Tl2MnSiSe4 (I-42m) / PBEsol (remark: not the ground state; without LO-TO splitting) / highest Γ-point phonon frequency: 398 cm⁻¹
Ta2Pd4Au3 (C2/m) / MACE-MPA-0 (machine-learned potential) (remark: without LO-TO splitting) / highest Γ-point phonon frequency: 174 cm⁻¹
ZnVO3 (Cmcm) / PBEsol (remark: without LO-TO splitting) / highest Γ-point phonon frequency: 969 cm⁻¹
Mg2Rh3In (P4/mmm) / PET-MAD-S 1.6 (machine-learned potential) (remark: without LO-TO splitting) / highest Γ-point phonon frequency: 328 cm⁻¹